DFT results

a 3-layer stack of GaS in AbbA CaaC AccA stacking, sites lettered from the bottom, anions in capitals
functional: optB86b-vdW
remark: not checked against measurements; this method probably binds layers somewhat too strongly
interlayer E_bind (per interface): 19.17 meV Å⁻²